DFT results

RhTa6Sb (space group No. 200), superlattice with 1/1 periodicity | PBEsol | electronic density of states near the Fermi level (within about 0.4 eV) 1.046 states/eV per atom
B2 CoGa (space group Pm-3m) | WC | electronic density of states near the Fermi level (within about 0.4 eV) 0.623 states/eV per atom
Pd2Zr2Hf2AgMg (space group No. 99), superlattice with 2/2 periodicity | PBEsol | electronic density of states near the Fermi level (within about 0.4 eV) 0.556 states/eV per atom
LaZnSi (space group I41md) | r²SCAN | electronic density of states near the Fermi level (within about 0.4 eV) 0.580 states/eV per atom
Ta2AsP (space group Imm2), 1 + 1 superlattice | BLYP | electronic density of states near the Fermi level (within about 0.4 eV) 0.209 states/eV per atom
Ta2VRu (space group P4/mmm) | TASK | electronic density of states near the Fermi level (within about 0.4 eV) 0.506 states/eV per atom
PbSnCa2AsP (space group No. 99), superlattice with 1/1 periodicity | HSE06 | electronic density of states near the Fermi level (within about 0.4 eV) 0.191 states/eV per atom | polycrystalline shear modulus in the Voigt-Reuss-Hill approximation 25.42 GPa | VRH Young's modulus 64.20 GPa | stiffness matrix element C11 77.24 GPa | stiffness matrix element C12 50.93 GPa | stiffness matrix element C13 17.03 GPa
Au2Ag2Pd (space group No. 47), superlattice with 1/1 periodicity | r²SCAN | electronic density of states near the Fermi level (within about 0.4 eV) 0.286 states/eV per atom
ScTlCu2O4 (space group P-6m2), 2 + 2 superlattice | r²SCAN | electronic density of states near the Fermi level (within about 0.4 eV) 0.359 states/eV per atom
Cu2Ir4TiZr (space group No. 123), superlattice with 1/1 periodicity | PBEsol (remark: doubtful: the average over energy may be far from the value at the Fermi level itself, and can even change the other way) | electronic density of states near the Fermi level (within about 0.4 eV) 0.702 states/eV per atom
IrSn2 (space group Fm-3m) | PBEsol | electronic density of states near the Fermi level (within about 0.4 eV) 0.435 states/eV per atom
GaInZn2Ag2 (space group No. 6) | PBEsol | electronic density of states near the Fermi level (within about 0.4 eV) 0.312 states/eV per atom
Sn2Au2La (space group No. 129) | rev-vdW-DF2 (remark: doubtful) | electronic density of states near the Fermi level (within about 0.4 eV) 0.389 states/eV per atom
BiCuPtBa2Sb (space group No. 156), superlattice with 2/2 periodicity | MGGAC (remark: doubtful: the k-mesh, or the interpolation on it, may be too coarse) | electronic density of states near the Fermi level (within about 0.4 eV) 0.356 states/eV per atom
Hf3Zr3Ge2N (space group P31m), 1 + 1 superlattice | rev-vdW-DF2 | electronic density of states near the Fermi level (within about 0.4 eV) 0.808 states/eV per atom
CuTa5 (space group No. 123) | r2SCAN+SOC | electronic density of states near the Fermi level (within about 0.4 eV) 1.007 states/eV per atom
SnAlPd2 (space group No. 26), superlattice with 1/1 periodicity | HSEsol+SOC | electronic density of states near the Fermi level (within about 0.4 eV) 0.224 states/eV per atom
Ti4ZnRh (space group P4/mmm), 1 + 1 superlattice | LDA | electronic density of states near the Fermi level (within about 0.4 eV) 0.768 states/eV per atom
Cu3Au-type Ni3Mn | LDA | electronic density of states near the Fermi level (within about 0.4 eV) 1.185 states/eV per atom | spin polarization near the Fermi level 33.17 % | highest spin magnetic moment among all atomic sites 2.683 Bohr magnetons | magnetocrystalline anisotropy energy E_MCA (positive favors an easy axis) 0.000 meV atom⁻¹ | volumetric magnetocrystalline anisotropy Kmc (positive for easy axis, negative for easy plane) 0.000 MJ/m³ | orbital contribution to the magnetic moment of the most magnetic element 0.038 Bohr magnetons [experiment: ordered moment = 3.15 μB (for Mn, atomically ordered alloy, approximate value), magnetic anisotropy constant = 0.03 MJ/m³ (L1_2)]
lautite (CuAsS) | r²SCAN | electronic density of states near the Fermi level (within about 0.4 eV) 0.070 states/eV per atom
Ag2YbLiSbP (space group No. 164), superlattice with 2/2 periodicity | PBEsol (remark: doubtful: the average over energy may be far from the value at the Fermi level itself, and can even change the other way) | electronic density of states near the Fermi level (within about 0.4 eV) 1.969 states/eV per atom
Ba2TaNbO6 (space group P4/mmm), 1 + 1 superlattice | rSCAN | electronic density of states near the Fermi level (within about 0.4 eV) 0.250 states/eV per atom
Cu2PdPtCo2 (space group No. 115) | r²SCAN | electronic density of states near the Fermi level (within about 0.4 eV) 1.234 states/eV per atom | spin polarization near the Fermi level -80.14 % | highest spin magnetic moment among all atomic sites 2.120 Bohr magnetons
SnHgSrBa (space group No. 123), superlattice with 2/2 periodicity | MS-PBEl | electronic density of states near the Fermi level (within about 0.4 eV) 0.514 states/eV per atom